Calculated properties

Ga₂AlBN₄ (No. 111) was studied in PBEsol+D3, where its conduction-band effective mass equals 0.28 m_e.

calcium magnesium phosphide (CaMg₂P₂) (No. 164) was studied in DFT (LDA), where its conduction-band effective mass equals 0.39 m_e.

Within vdW-DF2, hafnium titanium tin sulfide (HfTiSnS₆) (No. 146) (remark: doubtful: the gap is so narrow that the bands may be inverted) is found to have a conduction-band effective mass of 0.84 m_e.

Within hybrid DFT (HSE06), B₂CSe (No. 122) is found to have a conduction-band effective mass of 0.32 m_e.

Within TM, RbFeO6Cl (P312) (remark: doubtful) is found to have a conduction-band effective mass of 6.53 m_e.

Ba₅SrS₂Se₄ (No. 12) was studied in DFT-PBEsol (remark: doubtful), where its conduction-band effective mass equals 0.41 m_e.

lanthanum gold oxide (LaAuO₃) (No. 40) was studied in DFT (r2SCAN) (remark: doubtful), where its conduction-band effective mass equals 2.59 m_e.

Within BLYP, ordered PbS₀.₂₅Se₀.₂₅Te₀.₅ (No. 160) (remark: doubtful) is found to have a conduction-band effective mass of 0.16 m_e.

CaMgC3 (Pmn21) was studied in TASK, where its conduction-band effective mass equals 0.58 m_e.

Within DFT-PBEsol, potassium sodium sulfide (KNaS) (No. 194) is found to have a conduction-band effective mass of 0.27 m_e.

Within DFT-PBEsol, scandium bismuth selenide (ScBiSe₃) (No. 11) is found to have a conduction-band effective mass of 0.54 m_e.

CaSiAs₂ (No. 122) was studied in DFT (LDA), where its conduction-band effective mass equals 0.45 m_e.

SiAsS (No. 2) was studied in rev-vdW-DF2, where its conduction-band effective mass equals 0.45 m_e.

Within GFN1-xTB (tight binding), ordered AgCl₀.₇₅Br₀.₂₅ (No. 121) is found to have a conduction-band effective mass of 0.86 m_e.

ordered Sc₀.₄In₀.₂Al₀.₄N (No. 107) was studied in DFT-PBEsol, where its conduction-band effective mass equals 0.26 m_e.

ordered Bi₂S₀.₅Se₀.₅Te₂ (No. 8) was studied in r²SCAN+D3(BJ), where its conduction-band effective mass equals 0.18 m_e.

GaBP₂ (No. 160) was studied in DFT-PBEsol, where its conduction-band effective mass equals 0.31 m_e.

ordered CdS₀.₂₅Se₀.₂₅Te₀.₅ (No. 38) was studied in SCAN, where its conduction-band effective mass equals 0.08 m_e.

Within DFT-PBEsol, CdAg2TiS4 (I-4) is found to have a conduction-band effective mass of 0.73 m_e.

Within DFT (r2SCAN), Zr2TiSiO8 (Imm2) (remark: doubtful) is found to have a conduction-band effective mass of 1.82 m_e.

Within rSCAN, GaAlS2Se (Cm) (remark: doubtful) is found to have a conduction-band effective mass of 0.26 m_e.

Within MVS, CaAlNO (No. 26) is found to have a conduction-band effective mass of 0.40 m_e.

cesium mercury indium fluoride (CsHgInF₆) (No. 149) was studied in DFT-PBEsol, where its conduction-band effective mass equals 0.72 m_e.

Within DFT-PBEsol, scandium aluminum nitride (ScAl₂N₃) (No. 44) is found to have a conduction-band effective mass of 0.49 m_e.